DFT results

AuPd4In [P3m1, #156] was studied in GGA-PBEsol, where its elastic constant C33 equals 290.9 GPa, its elastic constant C44 equals 45.39 GPa, its Drude plasma energy (mean over directions) equals 4.516 eV, its Drude plasma energy (in the basal plane) equals 4.648 eV, its Drude plasma energy (along c) equals 4.241 eV and its resistivity times mean free path, ρλ (mean over directions) equals 10.54 10⁻¹⁶ Ω m².
TiMoN [P4/nmm, #129] was studied in GGA-PBEsol, where its elastic constant C33 equals 478.8 GPa, its elastic constant C44 equals 102.8 GPa, its Poisson's ratio (Hill average) equals 0.292, its longitudinal speed of sound in a polycrystal equals 7.584 km/s, its transverse speed of sound in a polycrystal equals 4.111 km/s and its elastic Debye temperature equals 603.6 K.
BaCaTe2 [R-3m, #166] was studied in GGA-PBEsol, where its elastic constant C33 equals 56.40 GPa, its elastic constant C44 equals 28.89 GPa, its Poisson's ratio (Hill average) equals 0.261, its longitudinal speed of sound in a polycrystal equals 3.578 km/s, its transverse speed of sound in a polycrystal equals 2.035 km/s and its elastic Debye temperature equals 203.5 K.
Within r²SCAN, Ca2Zn2SiGe [P-6m2] is found to have an elastic constant C33 of 70.44 GPa, an elastic constant C44 of 39.53 GPa, a Poisson's ratio (Hill average) of 0.185, a longitudinal speed of sound in a polycrystal of 5.492 km/s, a transverse speed of sound in a polycrystal of 3.415 km/s and an elastic Debye temperature of 403.8 K.
Within GGA-PBEsol, BaBi2ZrO6 [R-3] is found to have an elastic constant C33 of 107.1 GPa, an elastic constant C44 of 32.79 GPa, a Poisson's ratio (Hill average) of 0.291, a longitudinal speed of sound in a polycrystal of 3.908 km/s, a transverse speed of sound in a polycrystal of 2.123 km/s and an elastic Debye temperature of 273.2 K.
TiMoSeTe3 [P3m1, #156] was studied in rVV10, where its elastic constant C33 equals 47.35 GPa, its elastic constant C44 equals 9.59 GPa and its Poisson's ratio (Hill average) equals 0.330.
Within HSE, VCuZn6 [P4/mmm, #123] is found to have an elastic constant C33 of 136.4 GPa, an elastic constant C44 of 78.88 GPa, a Poisson's ratio (Hill average) of 0.279, a longitudinal speed of sound in a polycrystal of 4.840 km/s, a transverse speed of sound in a polycrystal of 2.680 km/s and an elastic Debye temperature of 369.7 K.
Within vdW-DF3-opt2, Li2BaCaAs2 [P-3m1, #164] is found to have an elastic constant C33 of 65.59 GPa, an elastic constant C44 of 35.85 GPa, a Poisson's ratio (Hill average) of 0.195, a longitudinal speed of sound in a polycrystal of 4.625 km/s, a transverse speed of sound in a polycrystal of 2.847 km/s and an elastic Debye temperature of 328.3 K.
Within GGA-PBEsol, Ga5AlAs4N2 [P3m1, #156] is found to have an elastic constant C33 of 185.2 GPa, an elastic constant C44 of 37.78 GPa, a Poisson's ratio (Hill average) of 0.312, a Vickers hardness (empirical estimate) of 5.383 GPa, a longitudinal speed of sound in a polycrystal of 5.003 km/s and a transverse speed of sound in a polycrystal of 2.612 km/s.
Within GGA-PBEsol, ZrNi2B2 [I4/mmm, #139] is found to have an elastic constant C33 of 436.9 GPa, an elastic constant C44 of 179.2 GPa, a Drude plasma energy (mean over directions) of 4.847 eV, a Drude plasma energy (in the basal plane) of 3.909 eV, a Drude plasma energy (along c) of 6.319 eV and a resistivity times mean free path, ρλ (mean over directions) of 9.487 10⁻¹⁶ Ω m².
BaRhIrSn2 [I-4m2, #119] was studied in SG4, where its elastic constant C33 equals 100.4 GPa, its elastic constant C44 equals 46.90 GPa, its Poisson's ratio (Hill average) equals 0.278, its longitudinal speed of sound in a polycrystal equals 3.772 km/s, its transverse speed of sound in a polycrystal equals 2.091 km/s and its elastic Debye temperature equals 243.0 K.
LaAg2InO4 [P-3m1, #164] was studied in GGA-PBEsol, where its elastic constant C33 equals 234.8 GPa, its elastic constant C44 equals 8.31 GPa and its Poisson's ratio (Hill average) equals 0.406.
Within GGA-PBEsol, LaPd4Zn2 [I4/mmm, #139] is found to have an elastic constant C33 of 197.6 GPa, an elastic constant C44 of 28.57 GPa, a Poisson's ratio (Hill average) of 0.390, a longitudinal speed of sound in a polycrystal of 4.189 km/s, a transverse speed of sound in a polycrystal of 1.779 km/s and an elastic Debye temperature of 234.3 K.
Within GGA-PBEsol, Ti5Pd [P4/mmm, #123] is found to have an elastic constant C33 of 153.4 GPa, an elastic constant C44 of 72.81 GPa, a Drude plasma energy (mean over directions) of 3.553 eV, a Drude plasma energy (in the basal plane) of 3.952 eV, a Drude plasma energy (along c) of 2.578 eV and a resistivity times mean free path, ρλ (mean over directions) of 10.51 10⁻¹⁶ Ω m².
Within GGA-PBEsol, Sr3Sc2O5Te [P4/mmm, #123] is found to have an elastic constant C33 of 110.2 GPa, an elastic constant C44 of 40.68 GPa, a median energy of the optical transitions of 6.120 eV, a Poisson's ratio (Hill average) of 0.273, a longitudinal speed of sound in a polycrystal of 5.525 km/s and a transverse speed of sound in a polycrystal of 3.088 km/s.
Within GGA-PBEsol, CuInSiGeO6 [R3, #146] is found to have an elastic constant C33 of 273.9 GPa, an elastic constant C44 of 88.47 GPa, a highest zone-centre vibration of the computed cell of 720.2 cm⁻¹, an energy of mixing from CuInGe2O6 and CuInSi2O6 in the R3 structure of 5.762 meV/atom, a Poisson's ratio (Hill average) of 0.269 and a longitudinal speed of sound in a polycrystal of 7.013 km/s.
Within GGA-PBEsol, TiCuAu [I4mm, #107] is found to have an elastic constant C33 of 288.5 GPa, an elastic constant C44 of 81.77 GPa and a largest spin moment on one atom of 0.229 μB.
Within r²SCAN, Cd5SnS5Te [P3m1] is found to have an elastic constant C33 of 130.9 GPa, an elastic constant C44 of 4.64 GPa, a Poisson's ratio (Hill average) of 0.415, a longitudinal speed of sound in a polycrystal of 3.830 km/s, a transverse speed of sound in a polycrystal of 1.461 km/s and an elastic Debye temperature of 174.8 K.
YZrSn [P4/nmm, #129] was studied in GGA-PBEsol, where its elastic constant C33 equals 162.8 GPa, its elastic constant C44 equals 36.48 GPa, its Poisson's ratio (Hill average) equals 0.314, its longitudinal speed of sound in a polycrystal equals 4.362 km/s, its transverse speed of sound in a polycrystal equals 2.271 km/s and its elastic Debye temperature equals 257.8 K.
Hf2W3 [R-3m, #166] was studied in HSE, where its elastic constant C33 equals 338.4 GPa, its elastic constant C44 equals 69.34 GPa, its Poisson's ratio (Hill average) equals 0.343, its longitudinal speed of sound in a polycrystal equals 4.210 km/s, its transverse speed of sound in a polycrystal equals 2.061 km/s and its elastic Debye temperature equals 264.2 K.
Mg2ZrRh4Ge [P4/mmm, #123] was studied in GGA-PBEsol, where its elastic constant C33 equals 220.4 GPa, its elastic constant C44 equals 78.38 GPa, its Poisson's ratio (Hill average) equals 0.325, its longitudinal speed of sound in a polycrystal equals 5.497 km/s, its transverse speed of sound in a polycrystal equals 2.799 km/s and its elastic Debye temperature equals 380.6 K.
BaCa2P2 [P-3m1] was studied in GGA-PBEsol, where its elastic constant C33 equals 54.87 GPa, its elastic constant C44 equals 32.93 GPa, its Poisson's ratio (Hill average) equals 0.269, its longitudinal speed of sound in a polycrystal equals 4.872 km/s, its transverse speed of sound in a polycrystal equals 2.739 km/s and its elastic Debye temperature equals 292.5 K.
MgGeTe2 [R-3m] was studied in optB88-vdW, where its elastic constant C33 equals 83.59 GPa, its elastic constant C44 equals 40.25 GPa, its Poisson's ratio (Hill average) equals 0.241, its longitudinal speed of sound in a polycrystal equals 4.213 km/s, its transverse speed of sound in a polycrystal equals 2.461 km/s and its elastic Debye temperature equals 267.6 K.
CuNi4Zn5 [P4/mmm, #123] was studied in GGA-PBEsol, where its elastic constant C33 equals 188.3 GPa, its elastic constant C44 equals 116.0 GPa, its Poisson's ratio (Hill average) equals 0.323, its longitudinal speed of sound in a polycrystal equals 5.313 km/s, its transverse speed of sound in a polycrystal equals 2.714 km/s and its elastic Debye temperature equals 399.5 K.
Within GAM, LaIrNi [P-6m2, #187] is found to have an elastic constant C33 of 109.9 GPa, an elastic constant C44 of 33.53 GPa, a Drude plasma energy (mean over directions) of 1.505 eV, a Drude plasma energy (in the basal plane) of 1.327 eV, a Drude plasma energy (along c) of 1.808 eV and a resistivity times mean free path, ρλ (mean over directions) of 65.90 10⁻¹⁶ Ω m².
PdCuNiSn2 [P3m1, #156] was studied in GGA-PBEsol, where its elastic constant C33 equals 207.5 GPa, its elastic constant C44 equals 33.24 GPa, its Poisson's ratio (Hill average) equals 0.364, its longitudinal speed of sound in a polycrystal equals 4.404 km/s, its transverse speed of sound in a polycrystal equals 2.033 km/s and its elastic Debye temperature equals 265.2 K.
Within GGA-PBEsol, SrFeIrP2 [I-4m2, #119] is found to have an elastic constant C33 of 103.5 GPa, an elastic constant C44 of 34.85 GPa, a Poisson's ratio (Hill average) of 0.269, a longitudinal speed of sound in a polycrystal of 4.748 km/s, a transverse speed of sound in a polycrystal of 2.668 km/s and an elastic Debye temperature of 342.7 K.
SrGaN [P4/nmm, #129] was studied in optB88-vdW, where its elastic constant C33 equals 184.7 GPa, its elastic constant C44 equals 29.81 GPa, its Poisson's ratio (Hill average) equals 0.231, its longitudinal speed of sound in a polycrystal equals 4.797 km/s, its transverse speed of sound in a polycrystal equals 2.837 km/s and its elastic Debye temperature equals 349.2 K.
CaSiSeO6 [P312, #149] was studied in GGA-PBEsol, where its elastic constant C33 equals 164.6 GPa, its elastic constant C44 equals 53.49 GPa, its Poisson's ratio (Hill average) equals 0.264, its longitudinal speed of sound in a polycrystal equals 7.553 km/s, its transverse speed of sound in a polycrystal equals 4.276 km/s and its elastic Debye temperature equals 636.6 K.
Hf2ZrS3Se3 [P3m1, #156] was studied in rVV10, where its elastic constant C33 equals 42.92 GPa, its elastic constant C44 equals 10.29 GPa and its Poisson's ratio (Hill average) equals 0.238.
AlMoSiN [P63mc] was studied in GGA-PBEsol, where its elastic constant C33 equals 377.6 GPa, its elastic constant C44 equals 56.17 GPa, its Poisson's ratio (Hill average) equals 0.312, its longitudinal speed of sound in a polycrystal equals 7.239 km/s, its transverse speed of sound in a polycrystal equals 3.782 km/s and its elastic Debye temperature equals 551.9 K.
Hf3TiC2Si2 [P3m1, #156] was studied in GGA-PBEsol, where its elastic constant C33 equals 308.0 GPa, its elastic constant C44 equals 137.3 GPa, its Poisson's ratio (Hill average) equals 0.231, its longitudinal speed of sound in a polycrystal equals 5.834 km/s, its transverse speed of sound in a polycrystal equals 3.449 km/s and its elastic Debye temperature equals 466.2 K.